DFT results

| formula | space group | system | functional | remark | result |
|---|---|---|---|---|---|
| HfZrC2 | P4/mmm | - | GGA-PBE | - | electronic density of states near the Fermi level (within about 0.4 eV) 0.154 states/eV per atom |
| TaSiC2 | P6_3mc | Fe at the Si position, 1 out of 8 | DFT-LDA | - | electronic density of states near the Fermi level (within about 0.4 eV) 0.384 states/eV per atom; electron spin polarization in an energy window around EF -2.51 %; total spin moment per cell 1.839 μ_B; maximum local spin moment 1.778 μ_B |
| MnAl12 | Im-3 | Ge at the Al position, 1 out of 24 | TPSS | - | electronic density of states near the Fermi level (within about 0.4 eV) 0.303 states/eV per atom |
| Pb2Ge2SeS2Te3 | Cm | - | DFT-LDA | - | electronic density of states near the Fermi level (within about 0.4 eV) 0.406 states/eV per atom |
| Zr2InC MAX phase | - | Al at the In position, 1 out of 8 | DFT-LDA | - | electronic density of states near the Fermi level (within about 0.4 eV) 0.338 states/eV per atom |
| PtAgCuIn | Pmmm | Zn at the Pt position, Zn doping level: 25% | DFT-LDA | doubtful: the k-mesh, or the interpolation on it, may be too coarse | electronic density of states near the Fermi level (within about 0.4 eV) 0.333 states/eV per atom |
| ThAgPO | P4/nmm | neutral Th monovacancy, supercell of 32 atoms | r2SCAN+SOC | - | electronic density of states near the Fermi level (within about 0.4 eV) 0.351 states/eV per atom |
| In5N2As3 | Cm | Fe substituting for In (site 2 of 5), 1 in 15 | r2SCAN meta-GGA | - | electronic density of states near the Fermi level (within about 0.4 eV) 0.180 states/eV per atom; electron spin polarization in an energy window around EF -23.53 %; total spin moment per cell 4.473 μ_B; maximum local spin moment 3.484 μ_B |
| Pt5Rh3 | I4/mmm | - | GGA-PBE | doubtful: the average over energy may be far from the value at the Fermi level itself, and can even change the other way | electronic density of states near the Fermi level (within about 0.4 eV) 1.660 states/eV per atom |
| WTaN2 | P-6m2 | neutral N monovacancy, supercell of 36 atoms | rev-vdW-DF2 | - | electronic density of states near the Fermi level (within about 0.4 eV) 0.312 states/eV per atom |
| ZrWN2 | P-6m2 | neutral N vacancy (next to 3 W and 2 Zr), 32-atom cell | GGA-PBE | - | electronic density of states near the Fermi level (within about 0.4 eV) 0.403 states/eV per atom |
| IrCoSi4 | R-3m | - | GGA-PBEsol | - | electronic density of states near the Fermi level (within about 0.4 eV) 0.340 states/eV per atom |